{"formula": "barium cobalt phosphide (BaCo₂P₄)", "sg": "I4/mmm", "xc": "PBEsol+DMFT", "largest lasting moment of a d shell in the paramagnet [μB]": 0.200, "largest instantaneous moment of a d shell [μB]": 1.365, "mass enhancement of the quasiparticles": 1.295}
{"formula": "WRu₄Al₃ intermetallic", "sg": "I4/mmm", "case": "(100) slab, 8.5 Å thick film", "xc": "PBEsol+DMFT", "largest lasting moment of a d shell in the paramagnet [μB]": 0.117, "largest instantaneous moment of a d shell [μB]": 1.479, "mass enhancement of the quasiparticles": 1.117}
{"formula": "MnFe₃Ni₂ intermetallic", "sg": "P4mm", "xc": "PBEsol+DMFT", "largest lasting moment of a d shell in the paramagnet [μB]": 3.159, "largest instantaneous moment of a d shell [μB]": 3.419}
{"formula": "CrNi5", "sg": "Amm2", "xc": "PBEsol+DMFT", "largest lasting moment of a d shell in the paramagnet [μB]": 0.853, "largest instantaneous moment of a d shell [μB]": 2.243, "mass enhancement of the quasiparticles": 1.835}